Computed values

LiAgMnTe2 (Fdd2)
functional: r²SCANh
calculated density: 5.12 g/cc